DFT results

crystal & space group & case & theory & remark & result \\
\hline
Co & P6$_{3}$/mmc & brittle cleavage along a (0001) sheet of Ca solutes occupying Co lattice sites, 4.78 Ca per nm² or 1 per 4 primitive cells of the plane, neutral cell, cut between atomic planes 1.98 Å apart & PBEsol & - & maximum atomic moment m$_{max}$ at a rigid cleavage opening of 0.25 Å 1.67 μ_B; maximum atomic moment m$_{max}$ at a rigid cleavage opening of 0.45 Å 1.73 μ_B; maximum atomic moment m$_{max}$ at a rigid cleavage opening of 0.57 Å 1.75 μ_B; maximum atomic moment m$_{max}$ at a rigid cleavage opening of 0.65 Å 1.76 μ_B; maximum atomic moment m$_{max}$ at a rigid cleavage opening of 0.9 Å 1.79 μ_B; maximum atomic moment m$_{max}$ at a rigid cleavage opening of 1.4 Å 1.81 μ_B \\
TaN & P$\bar{6}$m2 & brittle cleavage along a (10$\bar{1}$0) sheet of Si solutes occupying N lattice sites, WC-type structure, 2.95 Si per nm² or 1 per 4 primitive cells of the plane, neutral cell, cut between atomic planes 1.70 Å apart, with N outermost on one side and Ta on the other & r²SCAN & r2SCAN probably overstates the clean faces' magnetism; the guest affects this cut only indirectly & maximum atomic moment m$_{max}$ at a rigid cleavage opening of 2.2 Å 0.13 μ_B; largest local moment μ$_{max}$ in the unrelaxed, widely separated halves 0.10 μ_B \\
NbSi2 & P6222 & free-standing 0.43 nm thick (10-11) film, 11 atomic layers, both faces Si-terminated and cut 0.67 Å above the next Si layer & r²SCAN & the relaxation wasn't fully converged; magnetic here, unlike the bulk, perhaps spuriously; functionals differ widely on its moments & maximum atomic magnetic moment 0.52 μ_B; min. on-site moment μ$_{min}$ (negative if antiparallel to μ$_{max}$) -0.01 μ_B; summed site magnetic moments Σm_i per 11-atom cell 0.72 μ_B \\
AlSb & F$\bar{4}$3m & cleavage along the (100) plane, cut between atomic planes 1.54 Å apart, with Al outermost on one side and Sb on the other & r²SCAN & may depend on the slab's thickness & largest local moment μ$_{max}$ in the unrelaxed, widely separated halves 0.18 μ_B \\